Computed values

r2SCAN+rVV10 predicts that ReSb7Te16F48 (P1, no. 1) has a crystallographic density D_x of 4.99 g cm⁻³, a ΔE vs. competing phases of 59 meV/atom and a cohesive energy E_c of 3.52 eV per atom.